PBEsol+DMFT gives ZrPd2Cd (space group Fm-3m) a long-time d-shell moment in the paramagnet (maximum over sites) of 0.019 μB, a max. instantaneous d moment of 0.717 μB and a quasiparticle mass enhancement of 1.009. PBEsol+DMFT predicts that ordered Ta0.5Nb0.5 (space group Cmmm) has a long-time d-shell moment in the paramagnet (maximum over sites) of 0.107 μB, a max. instantaneous d moment of 1.733 μB and a quasiparticle mass enhancement of 1.058. PBEsol+DMFT gives LuNbO4 (space group Cmcm) a long-time d-shell moment in the paramagnet (maximum over sites) of 0.027 μB and a max. instantaneous d moment of 1.400 μB. PBEsol+DMFT gives Cu2SiO4 (space group I-42d) a long-time d-shell moment in the paramagnet (maximum over sites) of 0.956 μB and a max. instantaneous d moment of 0.981 μB. PBEsol+DMFT predicts that BaNiSn3 (space group I4mm) has a long-time d-shell moment in the paramagnet (maximum over sites) of 0.044 μB, a max. instantaneous d moment of 0.942 μB and a quasiparticle mass enhancement of 1.096. PBEsol+DMFT gives Zr2Cr3Ir (space group R-3m) a long-time d-shell moment in the paramagnet (maximum over sites) of 0.442 μB, a max. instantaneous d moment of 2.111 μB and a quasiparticle mass enhancement of 1.322. PBEsol+DMFT gives Ti2MnFePt4 (space group Cmmm) a long-time d-shell moment in the paramagnet (maximum over sites) of 3.533 μB and a max. instantaneous d moment of 3.694 μB. PBEsol+DMFT gives Li3RhO4 (space group Cmmm) ((010) plane strained biaxially by +2%) a long-time d-shell moment in the paramagnet (maximum over sites) of 1.163 μB and a max. instantaneous d moment of 1.732 μB.